Simulation summary

r2SCAN run on 2H-MoS2 (P63/mmc), C on S's site next to F on S's site, 2H polytype, at the measured lattice, charge -1, Cs symmetry, local vibrational mode: the highest of 4 finished: KE(defect C)/KE(mode) = 0.93, fraction of the mode's kinetic energy on a Mo atom 1.94 Å from the defect's C atom = 0.04, angle of the mode eigenvector to the crystallographic c axis at the defect's carbon atom = 85 deg
PBEsol ΔSCF on HSE06+D3(BJ) geometries run on a-HfO₂/1L-WS₂ heterostructure, Hf atom (bonded to 5 O at 1.91 to 2.18 Å and 1 Cl at 2.74 Å; bonded to the added Cl; 2.3 Å into the amorphous HfO2 from the interface) at an O dangling bond (backed by two Hf) with Cl in place of the O (charge 0; 1.0 Å into the amorphous HfO2 from the interface) in a stack (remark: atoms' shifts narrowly missed their lab check; one small model of the interface; the frozen core made Hf's shifts 21% too large in test molecules) finished: Hf 4f binding energy shift with respect to the same atom without the defect = -0.02 eV, Hf 4f initial-state shift referenced to the same atom without the defect = 0.02 eV, final-state component of the Hf 4f CLS vs. the same atom in the defect-free cell = -0.04 eV
rev-vdW-DF2 run on SiH₂I on Ni/Si-terminated NiSi(111) with 1.9 dmap nm⁻² preadsorbed, 1.54 nm² cell, dmap: 1-dimethylamino-2-propoxide (remark: this method missed its lab check on clean surfaces; the layer has a lower arrangement that the search missed; the clean surface's cell may differ in width) finished: ΔE_ads relative to the clean surface (positive = weaker adsorption) = 0.00 eV
r2SCAN on HSE06 geometries run on gallium arsenide (GaAs), As_Ga–Ga_As complex, charge -1, spin 1/2, about C3v symmetry, nucleus: Ga with 4 As at 2.45 to 2.46 Å, 9.32 Å from the atom with the most spin (remark: this charge is never the stable one; rough, as it's sensitive to the k-mesh; the isotropic part lacks core polarization; in a test radical the isotropic part was over 25% off the all-electron value) finished: ⁶⁹Ga isotropic hyperfine coupling = 16.1 MHz, b(⁶⁹Ga) (axial hf term, A∥ = a + 2b) = 0.18 MHz